Simulation summary

r²SCAN ΔSCF on r²SCAN+rVV10 geometries gives a Si atom (in Cl5Si2; bonded to 3 Cl and Si) of the adsorbed product of the step O-H* + Si2Cl6 → O-Si(SiCl3)Cl2* + HCl (SiCl3 = trichlorosilyl) on anatase TiO2(001) hydroxylated to 4.7 terminal OH groups/nm² (coverage 0.78 per nm²) (remark: its lab check passed, but had no case like this; the real surface's full reconstruction is left out; the product may have lower forms) a core-level Si 2p3/2 binding energy (from the vacuum level of the adsorbate-free surface, calibrated to one measured line) of 108.08 eV.
r²SCAN ΔSCF on r²SCAN+rVV10 geometries predicts that a surface Si atom (bonded to 4 Ni and Si, and to N of the adsorbate; 0.1 Å above the adsorbate-free surface's top heavy atom; one of 2 alike) beside intact adsorbed ZrCp(NMe2)3 on bare NiSi(010), in the setting Pnma, whose b is the shortest axis (coverage 0.44 per nm²) (remark: its lab check passed, but had no case like this; the thin slab distorts; the surface is metastable, as it has a lower form; partly dissociated, with a bond stretched by over 18%) has a core-level Si 2p3/2 binding energy (from the Fermi level, calibrated to one measured line) of 99.72 eV, a core-level Si 2p3/2 binding-energy shift (relative to the substrate's own line) of 0.15 eV, an initial-state part of the Si 2p3/2 shift (relative to the substrate's own line) of 0.05 eV and a final-state (screening) part of the Si 2p3/2 shift (relative to the substrate's own line) of 0.10 eV.
HSE06 ΔSCF on r²SCAN+rVV10 geometries gives a Si atom (in a molecule with no bond to the surface; bonded to 4 O) of intact adsorbed Si(OEt)4 on trimethylsilylated α-cristobalite SiO2(101) (2.4 OSiMe3/nm², 2.4 OH/nm²) (coverage 0.61 per nm²) (remark: its lab check passed, but had no case like this; one of several forms of this termination) a core-level Si 2p3/2 binding energy (from the vacuum level of the adsorbate-free surface, calibrated to one measured line) of 107.34 eV and a core-level Si 2p3/2 binding-energy shift (relative to the substrate's own line) of -0.53 eV.
PBEsol ΔSCF on r²SCAN+rVV10 geometries gives a Si atom (in SiH; bonded to H, and to 4 Ta of the surface) of the adsorbed product of the step SiH3* → SiH2* + H* (earlier: SiH4 dissociates at its bond to H) on pristine Ta(110) (coverage 0.81 per nm²) (remark: its lab check passed, but had no case like this; the product may have lower forms) a core-level Si 2p3/2 binding energy (from the Fermi level, calibrated to one measured line) of 98.95 eV.